Simulation summary

We ran r2SCAN+rVV10 with HSE06 band edges on Fm-3m LiCl(100) on I-42d AgGaS2(103) and found that its valence offset (film less substrate) is -1.71 eV and its conduction offset (film less substrate) is 3.92 eV. We ran r2SCAN+rVV10 with HSE06 band edges on hexagonal CdS(10-10)/Te2O5(100) and found that its valence offset (film less substrate) is 1.23 eV and its conduction offset (film less substrate) is 0.0851 eV.